Computed values

## free-electron attachment to gas-phase Ir(C₂H₄) producing the atomic iridium anion and neutral C₂H₄
PBE0-D3(BJ)//ωB97X-D3(BJ) results
remark: not checked against measurements
E_th (thermochemical, 0 K): 0.63 eV

## In-Ga-Zn oxide (amorphous, 10:1:1 metal atomic ratio), O atom (bonded to 3 In and 1 Ga; 3.83 Å from the defect) at interstitial H (charge -1; as a hydroxyl; nearest metals In at 2.5 Å, In at 2.6 Å, In at 2.8 Å, In at 2.8 Å and Zn at 3.4 Å)
r2SCAN results
remark: such values missed their lab check; a learned potential made the glass; it may ionize in a larger cell; metals trap two of the electrons, and in HSE06 such forms are almost never as stable as charge +1
C_Q(¹⁷O): 2.38 MHz
asymmetry parameter η of the electric field gradient tensor: 0.88

## hexagonal gallium nitride, nitrogen–gallium divacancy (V_N–V_Ga), spin magnetic moments of 1 and 2 μB in charge states +3 and +2, respectively
r2SCAN results
remark: the spin is unsure; may be a broken-symmetry spin state; one charge would lose its carrier to a band; such barriers missed their lab check, and real ones can be far lower
classical hole-capture energy barrier from the crossing of the configuration-coordinate curves, initial charge +2: 0.49 eV
Marcus barrier height for hole trapping at the defect with charge +2: 0.49 eV

## ruthenium (Ru) [No. 194], Al substituting for Ru at the unstable stacking fault for 1/3[11̄00] slip on (0001)
r2SCAN results
remark: not checked against measurements; the reference site may not be converged
segregation energy at the site closest to the fault plane (negative = bound): -0.515 eV
change in fault energy per 1% of sites, estimated for a dilute random solid solution: -18.4 mJ/m²

## ZnCl₃(OH)²⁻ ion in water solution, tetrahedral geometry, singlet state
B3LYP-D4/C-PCM with 12 explicit outer waters results
average zinc–chlorine bond length: 2.339 Å
Zn–O(H) bond length (avg.): 1.947 Å
no. of H-bonds donated to outer H₂O: 1
number of H-bonds accepted from outer-shell waters: 8

## interstitial H near the interface of nitrided SiO2 on 4H-SiC(11-20), 1.5 Å into the 4H-SiC from interface 2, bonded to 1 N at charge +1, bonded to 2 Si at charge -1, Fermi level at the VBM of 4H-SiC, against H2 molecules
r2SCAN results
remark: one site in one model; not checked against measurements
E_f (q = +1): 0.66 eV
E_f (q = 0): 2.08 eV

## (101) facet of SiO₂ (α-cristobalite) terminated by NH₂ at an areal density of 4.9 nm⁻², band of the antisymmetric N-H stretch of NH2 bonded to Hf and Si (one mode per cell) at the reacting site after the step N-H* + HfCl4 → N-HfCl3* + HCl, supercell cross-section 1.6 nm²
PBEsol results
remark: such values missed their lab check in r2SCAN+rVV10; one of several forms of this termination; the product may have lower forms
harmonic vibrational frequency: 3390 cm^-1

## interstitial H in amorphous Ga-Zn-O with an Ga/Zn atomic ratio of 2/1, q = -1, hydroxyl site: O coordinated by Zn (1.94 Å), Zn (2.03 Å), Zn (2.10 Å), next O 1.88 Å away from H
r2SCAN results
remark: a learned potential made the glass; this method's wavenumbers just missed their lab check
harmonic vibrational frequency of the O-H stretch: 3340 cm^-1
O-H bond length: 0.984 Å
net charge on H by Bader partitioning: 0.61 e